First-principles data

## tetragonal CaLaPrZn in No. 139
GGA-PBEsol results
lattice constant a: 5.371 Å
cell parameter along the c axis: 17.22 Å
volumetric mass density: 5.151 g/cm^3
average nearest-neighbor distance: 3.245 Å

## Hg4SSe2Te in C2/m
HSE results
lowest zone-center optical phonon frequency (negative if imaginary): -108.5 cm^-1

## tetragonal TiCo2Al2 in No. 139, pressurized to 6 GPa
r²SCAN results
density of states within about 0.2 eV of the Fermi energy: 0.740 states/eV per atom
DOS spin polarization near EF: -35.46 %
largest local spin magnetic moment μ_spin: 1.690 μ_B

## tetragonal LiAgSc2S4 in No. 82
r2SCAN+D3(BJ)-ATM results
calculated minimum vertical band gap: 2.756 eV

## AgHg2InS4 in I-42m
HSE12s results
calculated electronic band gap: 1.01 eV

## tetragonal Sm2ZnAl in No. 123
GGA-PBEsol results
volumetric mass density: 6.745 g/cm^3
average nearest-neighbor distance: 3.147 Å
lattice constant a: 3.631 Å
cell parameter along the c axis: 7.340 Å
mean distance between the aluminum site and the 14 closest atoms: 3.376 Å

## tetragonal HfNbCu2Si4 in No. 99
r2SCAN+SOC results
volume: 14.5 Å3/atom

## hexagonal TlGaSSe in No. 186, biaxially strained by +3.6% in the (0001) plane
rVV10 results
lowest zone-center optical phonon frequency (negative if imaginary): 16.67 cm^-1

## hexagonal CsY2TlS4 in No. 187
rVV10+SOC results
formation enthalpy: -1.84 eV atom⁻¹

## orthorhombic Ba2ZnP2 in No. 72
PET-MAD-S 1.6+D3(BJ) (machine-learned potential) results
highest Gamma-point phonon wavenumber of the calculated cell: 289.2 cm^-1

## tetragonal Ba2HfSe4 in No. 139
r²SCAN results
calculated electronic band gap: 0.84 eV

## InAl4SbAs4 in R3m
HISS results
calculated minimum vertical band gap: 1.691 eV

## LaFAt2 in R3m
r2SCAN+rVV10 results
calculated electronic band gap: 2.40 eV

## orthorhombic Ta2NbTiN4 in No. 25
HSEsol results
volume: 10.2 Å3/atom

## orthorhombic Y2RuSi in No. 38
r²SCAN results
formation enthalpy: -0.68 eV atom⁻¹

## monoclinic Pt4Si3Ge in No. 6, -1% [001] uniaxial strain
r2SCAN+rVV10 results
density of states within about 0.2 eV of the Fermi energy: 0.218 states/eV per atom
elastic strain energy: 0.904 meV per atom
uniaxial normal stress (compression negative): -1.937 GPa

## monoclinic IrSnTe in No. 14
mBJ results
calculated minimum vertical band gap: 0.578 eV

## orthorhombic K2TaNbO6 in No. 44
GGA-PBEsol results
lowest zone-center optical phonon frequency (negative if imaginary): -29.94 cm^-1
⟨ε∞⟩: 5.588
isotropically averaged refractive index n(λ → ∞): 2.364
experimental value: KTa0.5Nb0.5O3 (alloy): refractive index = 2.275 (film, at 488 nm)

## tetragonal SrCdZn in No. 129
PET-OMat-S (machine-learned potential) results
remark: doubtful: it relaxed to a cell whose proportions differ from the given one's by over 8%
bulk modulus K: 31 GPa

## tetragonal Ti2CoAl8 in No. 123
SCAN results
volume: 15.1 Å3/atom

## LiYAuTl in F-43m
GGA-PBEsol results
longitudinal sound speed in the polycrystalline material: 3.546 km s⁻¹
shear sound speed (polycrystalline): 1.928 km s⁻¹
θD from elastic constants: 237.0 K

## hexagonal IrCuAl2 in No. 187, at the lattice parameters of NiCuAl2
GGA-PBEsol results
density of states within about 0.2 eV of the Fermi energy: 0.493 states/eV per atom
isotropically averaged Drude plasma energy: 6.813 eV
bare in-plane plasma frequency ωp,ab: 5.990 eV
c-axis unscreened plasma energy: 8.214 eV
bulk resistivity × MFP, directional mean: 7.996 10⁻¹⁶ Ω m²
resistivity–mean free path product in the basal plane: 8.860 10⁻¹⁶ Ω m²

## orthorhombic YNi4Si in No. 65, at the lattice parameters of YNi4Al
GGA-PBEsol results
electron-phonon resistivity at 300 K: 16.5 uOhm cm

## monoclinic Cu5Sn in No. 5
r²SCAN results
formation enthalpy: 0.05 eV atom⁻¹